| formula | space group | case | theory | remark | semilocal EA [eV] | ionization potential (semilocal DFT) [eV] |
|---|---|---|---|---|---|---|
| IrSc6O12 | R-3, rhombohedral | (0001)-oriented surface | r²SCAN+rVV10 | - | 5.65 | 6.50 |
| In4Bi2Se9 | P21/m, monoclinic | (101)-oriented surface | r²SCAN+rVV10 | - | 3.68 | 5.09 |
| Mn2Ge3O8 | C2/m | (100) surface | r²SCAN+U+rVV10 | - | 2.08 | 4.35 |
| SrNi4O8 | R-3m | (0001) surface | r²SCAN+U | about 3.3 eV more on a face of like energy | 1.96 | 2.48 |
| TaRhO4 | I41md, tetragonal | (100)-oriented surface | r²SCAN+rVV10 | - | 5.12 | 6.45 |
| ordered CdSe0.25S0.75 | P-43m, cubic | (110)-oriented surface | r²SCAN+rVV10 | - | 4.87 | 6.23 |
| Be2PbK2F8 | R-3m, rhombohedral | (0001)-oriented surface | r²SCAN+rVV10 | the crystal distorts in a learned potential | -0.05 | 6.04 |
| HgYCsSe3 | Cmcm, orthorhombic | (010)-oriented surface | r²SCAN+rVV10 | about 2.3 eV more on a face of like energy | 1.20 | 3.09 |